Within r²SCAN, wurtzite Al0.75Sc0.25N alloyed with Zn and Hf at 4.17% and 4.17% of the cation sites, respectively (zero pressure, single Al32Sc12Hf2Zn2N48 SQS realization, uniform (no nucleation or domain walls) switching through the layered hexagonal structure) (remark: not checked against measurements) is found to have a switching barrier of 108.3 meV per formula unit, an energy of the reversed state relative to the start, with the dopants left in place of 10.5 meV per formula unit and a spontaneous polarization (half the charge switched along c) of 113.6 μC/cm².

polar orthorhombic (Pca21) HfO2 with Ho on 6.25% of the cation sites and compensating vacancies on 1.56% of the O sites (stress-free, one quasi-random Hf30Ho2O63 cell, uniform polarization reversal through the tetragonal structure) was studied in r2SCAN+rVV10 (remark: not checked against measurements; the tetragonal structure is distorted), where its switching barrier equals 67.1 meV per formula unit, its energy of the reversed state relative to the start, with the dopants left in place equals 17.6 meV per formula unit and its spontaneous polarization (half the charge switched along c) equals 49.2 μC/cm².

Within HSE06 on r2SCAN+rVV10 geometries, hexagonal wurtzite ZnO having Na on 4.17% of its cation sites and compensating vacancies on 2.08% of its O sites (stress-free, single Zn46Na2O47 special quasirandom structure, lowest-barrier path found without constraints for polarization reversal in 48 formula units) (remark: not checked against measurements) is found to have a switching barrier of 44.9 meV per formula unit.

Within PBEsol, wurtzite GaN alloyed with Li and Hf at 8.33% and 16.7% of the cation sites, respectively (stress-free, single Ga36Hf8Li4N48 special quasirandom structure, lowest-barrier path found without constraints for polarization reversal in 48 formula units) (remark: not checked against measurements) is found to have a switching barrier of 76.2 meV per formula unit.

wurtzite GaN with Mg on 8.33% of the cation sites and Ge on 8.33% of the cation sites (stress-free, one quasi-random Ga40Mg4Ge4N48 cell, uniform polarization reversal through the layered hexagonal structure) was studied in r²SCAN (remark: not checked against measurements), where its switching barrier equals 441.9 meV per formula unit, its energy of the reversed state relative to the start, with the dopants left in place equals 2.0 meV per formula unit and its spontaneous polarization (half the charge switched along c) equals 132.7 μC/cm².

Within HSE06 on r2SCAN+rVV10 geometries, polar Pca2₁ HfO2 containing Pr on 6.25% of cation sites together with compensating O-site vacancies on 1.56% of O sites (σ = 0, Hf30Pr2O63 SQS (one configuration), homogeneous P reversal through P4_2/nmc) (remark: not checked against measurements; the tetragonal structure is distorted) is found to have a switching barrier of 53.7 meV per formula unit.

Ga-doped wurtzite ZnO with Ga on 12.5% of cation sites and charge-compensating vacancies on 6.25% of cation sites (stress-free, single Zn39Ga6O48 special quasirandom structure, lowest-barrier path found without constraints for polarization reversal in 48 formula units) was studied in PBEsol (remark: not checked against measurements), where its switching barrier equals 46.9 meV per formula unit.

HfO2:(Sr,Ta) in the polar Pca2₁ phase, on 3.12% and 6.25% of cation sites respectively (zero stress, single Hf29Ta2SrO64 SQS cell, homogeneous polarization switching with polar and spacer layers interchanged) was studied in r2SCAN+rVV10 (remark: not checked against measurements; another path to the same state is lower), where its switching barrier equals 78.1 meV per formula unit.

polar Pca2₁ Hf0.5Zr0.5O2 containing Eu on 12.5% of cation sites together with compensating O-site vacancies on 3.12% of O sites (stress-free, single Hf14Zr14Eu4O62 special quasirandom structure, lowest-barrier path found without constraints for polarization reversal in 32 formula units) was studied in r2SCAN+rVV10 (remark: not checked against measurements), where its switching barrier equals 69.4 meV per formula unit.

wurtzite GaN alloyed with Zn and Hf at 8.33% and 8.33% of the cation sites, respectively (film orientation (0001), biaxial strain +2%, one Ga40Zn4Hf4N48 SQS, switching path: uniform, via layered hexagonal) was studied in HSE06 on r2SCAN+rVV10 geometries (remark: not checked against measurements), where its switching barrier equals 368.6 meV per formula unit.

Within PBEsol, HfO2:(Ba,Nb) in the polar Pca2₁ phase, on 6.25% and 12.5% of cation sites respectively (σ = 0, Hf26Nb4Ba2O64 SQS (one configuration), homogeneous P reversal through Pbcm, O anions traversing the metal planes) (remark: not checked against measurements) is found to have a switching barrier of 93.8 meV per formula unit, an energy of the reversed state relative to the start, with the dopants left in place of 2.3 meV per formula unit and a spontaneous polarization (half the charge switched along c) of 64.6 μC/cm².

Within r²SCAN, polar orthorhombic (space group No. 29) HfO2 co-substituted with Y (6.25% of cation sites) and Gd (6.25% of cation sites) plus compensating O-site vacancies (3.12% of O sites) (stress-free, single Hf28Y2Gd2O62 special quasirandom structure, lowest-barrier path found without constraints for polarization reversal in 32 formula units) (remark: not checked against measurements) is found to have a switching barrier of 38.1 meV per formula unit.

Within r2SCAN+rVV10, polar orthorhombic (Pca21) ZrO2 with S on 3.12% of the anion sites (stress-free, Zr32O62S2 cell, lowest unconstrained path found for polarization reversal in 32 formula units) (remark: not checked against measurements) is found to have a switching barrier of 32.0 meV per formula unit.

Within HSE06 on r2SCAN+rVV10 geometries, wurtzite Al0.75Sc0.25N with P on 2.08% of the anion sites (stress-free, one quasi-random Al36Sc12PN47 cell, lowest unconstrained path found for polarization reversal in 48 formula units) (remark: not checked against measurements) is found to have a switching barrier of 64.5 meV per formula unit.

Within HSE06 on r2SCAN+rVV10 geometries, Hf0.5Zr0.5O2:(Ba,Nb) in the polar Pca2₁ phase, on 6.25% and 12.5% of cation sites respectively (zero stress, single Hf13Zr13Nb4Ba2O64 SQS cell, homogeneous polarization switching with polar and spacer layers interchanged) (remark: not checked against measurements; may be too low, as this method's own top may lie elsewhere; another path to the same state is lower) is found to have a switching barrier of 10.9 meV per formula unit.

Within r²SCAN, wurtzite ZnO alloyed with Na and Y at 8.33% and 8.33% of the cation sites, respectively (stress-free, single Zn40Na4Y4O48 special quasirandom structure, lowest-barrier path found without constraints for polarization reversal in 48 formula units) (remark: not checked against measurements) is found to have a switching barrier of 42.5 meV per formula unit.

Within PBEsol, wurtzite AlN alloyed with Mg and Ti at 8.33% and 8.33% of the cation sites, respectively (film orientation (0001), biaxial strain -1%, one Al40Mg4Ti4N48 SQS, switching path: uniform, via layered hexagonal) (remark: not checked against measurements) is found to have a switching barrier of 357.2 meV per formula unit, an energy of the reversed state relative to the start, with the dopants left in place of 5.5 meV per formula unit and a spontaneous polarization (half the charge switched along c) of 133.1 μC/cm².

polar orthorhombic (Pca21) Hf0.5Zr0.5O2 with Ga on 3.12% of the cation sites and P on 3.12% of the cation sites (stress-free, one quasi-random Hf15Zr15GaPO64 cell, uniform polarization reversal through the tetragonal structure) was studied in r²SCAN (remark: not checked against measurements; the tetragonal structure is distorted), where its switching barrier equals 41.1 meV per formula unit, its energy of the reversed state relative to the start, with the dopants left in place equals -7.4 meV per formula unit and its spontaneous polarization (half the charge switched along c) equals 42.1 μC/cm².

Within HSE06 on r2SCAN+rVV10 geometries, ZrO2:(Sr,Nb) in the polar Pca2₁ phase, on 6.25% and 12.5% of cation sites respectively (σ = 0, Zr26Nb4Sr2O64 SQS (one configuration), homogeneous P reversal through Pbcm, O anions traversing the metal planes) (remark: not checked against measurements) is found to have a switching barrier of 143.0 meV per formula unit.

polar orthorhombic (Pca21) Hf0.5Zr0.5O2 with N on 3.12% of the anion sites and compensating vacancies on 1.56% of the O sites ((001) film at -2% biaxial strain, one quasi-random Hf16Zr16O61N2 cell, uniform polarization reversal with the polar and spacer layers swapping roles) was studied in HSE06 on r2SCAN+rVV10 geometries (remark: not checked against measurements), where its switching barrier equals 67.8 meV per formula unit.

Within r²SCAN, HfO2:(Sc,W) in the polar Pca2₁ phase, on 6.25% and 3.12% of cation sites respectively (σ = 0, Hf29Sc2WO64 SQS (one configuration), homogeneous P reversal through P4_2/nmc) (remark: not checked against measurements) is found to have a switching barrier of 76.7 meV per formula unit, an energy of the reversed state relative to the start, with the dopants left in place of -2.0 meV per formula unit and a spontaneous polarization (half the charge switched along c) of 51.7 μC/cm².

Within HSE06 on r2SCAN+rVV10 geometries, Hf0.5Zr0.5O2:(Al,P) in the polar Pca2₁ phase, on 3.12% and 3.12% of cation sites respectively (zero stress, single Hf15Zr15AlPO64 SQS cell, homogeneous polarization switching with polar and spacer layers interchanged) (remark: not checked against measurements; the band's highest image may be no saddle; may be too low, as this method's own top may lie elsewhere; another path to the same state is lower) is found to have a switching barrier of 31.9 meV per formula unit.

Within HSE06 on r2SCAN+rVV10 geometries, anion-substituted wurtzite AlN with 4.17 C and 4.17 O atoms per 100 anion sites (stress-free Al48C2N44O2 supercell, lowest-barrier unconstrained polarization reversal pathway found in 48 f.u.) (remark: not checked against measurements) is found to have a switching barrier of 82.0 meV per formula unit.

Within LDA, polar orthorhombic (Pca21) Hf0.5Zr0.5O2 with Sr on 3.12% of the cation sites and compensating vacancies on 1.56% of the O sites ((111) film at -1% biaxial strain, one quasi-random Zr16Hf15SrO63 cell, uniform polarization reversal through the tetragonal structure) (remark: not checked against measurements) is found to have a switching barrier of 55.9 meV per formula unit, an energy of the reversed state relative to the start, with the dopants left in place of 33.7 meV per formula unit and a spontaneous polarization (half the charge switched along c) of 53.0 μC/cm².